DFT results

At the r²SCAN, by a search for non-collinear orders level, orthorhombic Mn<sub>6</sub>Fe<sub>3</sub>Se<sub>10</sub> in C222, No. 21 shows a net moment with spins free to turn of 16 μB per formula unit. At the r²SCAN+U, by a search for non-collinear orders level, NaMoO2 in R-3m shows a net moment with spins free to turn of 0.00 μB per formula unit. At the r²SCAN, by a search for non-collinear orders level, cubic CdFe<sub>3</sub>S<sub>4</sub> in P-43m, No. 215 shows a net moment with spins free to turn of 0.00 μB per formula unit. According to r²SCAN+rVV10, by a search for non-collinear orders, rhombohedral CuCrS<sub>2</sub> (copper chromium disulfide) in R3m, No. 160 has a net moment with spins free to turn of 0.00 μB per formula unit.